DFT results

Compound  System  Functional  B-Ge distance at the transition state (a bond that the reaction forms) [Å]  Cl-Ge distance at the transition state (a bond that the reaction forms) [Å]  B-Cl distance at the transition state (a bond that the reaction breaks) [Å]  Lower bound on the transition state's imaginary frequency [cm-1]
bare Ge(100), with buckled dimers (p(2×2))  reaction BCl3 → BCl2* + Cl* (dissociative adsorption), lateral cell area of 1.28 nm²  r2SCAN+rVV10  2.11  2.42  2.16  50